According to ωB97X-D3(BJ), gaseous ZrEt⁻ (triplet, anion of: ethylzirconium) has a zero-point energy of 1.672 eV, a lowest harmonic frequency of 103 1/cm and a maximum harmonic vibrational wavenumber of 3077 1/cm.
According to ωB97X-D3(BJ), gaseous 1,4-C6H4(NH2)2⁺ (doublet, cation of: 1,4-diaminobenzene) has a zero-point energy of 3.715 eV.
According to r2SCAN+rVV10, single W adatom on a free-standing pristine 1H-WS2 monolayer (remark: this method missed its lab check) has a ΔE_TS for atom permeation, referenced to the gas-phase atom of 0.85 eV and an E_TS for penetration vs. bulk W of 9.21 eV.
At the r2SCAN+rVV10 level, the reaction Si-O + H2O → Si-OH + H-O of one molecule with one Si-O bond in amorphous SiOₓ with x = 1.75 (modelled as Si40O70) (at one 1.62 Å bond picked as typical, with the attacked Si bonded to 4 O, and the leaving O to 2 Si at an angle of 127° to the bond) (remark: barely checked against measurements; the glass is a bond-switching model; probably about 0.2 eV too low, to judge by coupled cluster on molecules) shows an E_TS (vs. free gas + empty glass) of 1.24 eV and a reaction barrier measured from the molecule's most stable state beside the bond of 1.68 eV.
According to LAK on r2SCAN geometries, an H atom (neighbours Zn at 1.73 Å (which has 3 O), In at 2.06 Å (5 O), In at 2.29 Å (5 O); nearest O at 2.72 and 2.76 Å) at an O vacancy holding one H (charge -1; as H on metal; the missing O was bonded to 2 In and 2 Zn; nearest metals Zn at 1.8 Å, In at 2.1 Å, Zn at 2.1 Å, In at 2.4 Å and Ga at 3.3 Å) in a-InGaZnO4 model prepared by cooling at 270 K/ps (remark: such values missed their lab check, which had only other elements; a learned potential made the glass; it may ionize in a larger cell; metals trap two of the electrons, and in HSE06 such forms are almost never as stable as charge +1) has an electric quadrupole coupling constant C_Q of the ²H nucleus of 0.039 MHz and an electric-field-gradient (EFG) asymmetry η of 0.73.
According to ωB97M-V/SMD//B3LYP-D4, the second transition state in the aqueous cleavage of the Si-F bond of Si(OSiH3)3-F (a cluster model of fluorinated SiO2) by HO2⁻ (keeping its O-O bond) (3 further explicit waters, etchant at 1 mol/L, associative path; at this point: Si-F breaks) has a WBI of the Si–F bond to the leaving group of 0.16, an intrinsic atomic orbital partial charge on the central silicon atom of 1.91 e and a q_IAO(leaving F) of -0.64 e.
According to ωB97M-V/SMD//B3LYP-D4 with no outer waters, the aqueous half-reaction [SnF(OH)3(H2O)2] + 2 H⁺ + 2 e⁻ ⇌ [SnF(OH)(H2O)2] + 2 H2O (remark: this method missed its lab check; the method's mean absolute error on like measurements is 0.49 V) has a standard reduction potential E° versus the standard hydrogen electrode of 0.30 V.
At the RPBE on r2SCAN geometries level, dissolved Na in tantalum disilicide (P6222, No. 180) (rich conditions defined by equilibrium with the elemental solids or by vacancy formation energies falling to zero, other intermetallic or compound phases disregarded) (remark: not checked against measurements) shows an equilibrium interstitial diffusion activation energy Q in the Ta-rich limit, measured from its lowest-energy site of 4.93 eV and an equilibrium interstitial diffusion activation energy Q in the Si-rich limit, measured from its lowest-energy site of 4.94 eV.
According to ωB97X-D3(BJ), gaseous PtH(SiH3)(CH3)2(CO)2 has a net dipole moment of 2.04 D.
According to optB88-vdW//rev-vdW-DF2, NH* → H* + N* on NH-precovered Mo(110) (12.5 NH/nm²) (simulation cell of 1.12 nm² in the surface plane) (remark: the same calculation in rev-vdW-DF2 missed its lab check on clean surfaces' barriers) has an activation energy of the reverse reaction from the separately adsorbed products of 1.58 eV and a transition-state energy relative to that on the clean surface, both referenced to the gas phase of 1.12 eV.
According to rev-vdW-DF2, adsorbed CH2CNHCH2 on Rh(111) has a q_Bader(ads) of -0.22 e, a ΔWF on adsorption, 1.01 nm² per adsorbate of -0.97 eV and an upper end of the adsorbate's harmonic vibrational spectrum of 3301 1/cm.
According to r2SCAN meta-GGA, a Ga atom (bonded to 4 O; 3.38 Å from the defect) at an O vacancy (charge 0; the missing O was bonded to 1 In and 2 Ga; nearest metals Ga at 1.3 Å, Ga at 1.7 Å, In at 2.5 Å, Ga at 3.1 Å and Ga at 3.4 Å) in a-InGaZnO (In:Ga:Zn = 1:4:1) (remark: such values missed their lab check; a learned potential made the glass) has a ⁷¹Ga quadrupole coupling C_Q (eQV_zz/h) of 17.5 MHz and an electric-field-gradient (EFG) asymmetry η of 0.71.
At the ωB97M-V//r2SCAN+rVV10 level, PCl3 adsorbate on a bare silicon (100) substrate, p(2×2) buckled-dimer surface (molecular adsorption, coverage 0.85 nm⁻²) (remark: the same calculation in r2SCAN+rVV10 missed its lab check; at best metastable, as a reacted form is lower in r2SCAN+rVV10) shows an adsorption energy, negative when adsorption is favourable of -0.99 eV.
At the ωB97X-D3(BJ) level, gaseous GeH2Cl (name: chlorogermyl radical) shows a r(Ge-H) (center to ligand) of 1.541 Å, a Ge-Cl internuclear distance of 2.152 Å, a ∠Cl–Ge–H of 107 deg and a bond angle ∠(H–Ge–H) of 112 deg.
At the rev-vdW-DF2 level, cyclo[CCHCHCHCH] adsorbed on Al/Sc-terminated Al3Sc(111) precovered with 13.8 Al per nm² (simulation cell of 1.16 nm² in the surface plane) shows a q_Bader(ads) of -1.51 e, a work function change upon adsorption, ΔΦ of -0.25 eV and an upper end of the adsorbate's harmonic vibrational spectrum of 3125 1/cm.
At the scalar-relativistic ωB97M-V level, an isolated system of one neutral rhodium atom and one neutral iridium atom (head-on impact, CM-frame energies, lowest electronic state obtained) (remark: not checked against measurements) shows a distance of closest approach at 300 eV of 0.960 Å, a distance of closest approach at 1000 eV of 0.732 Å and a distance of closest approach at 3000 eV of 0.539 Å.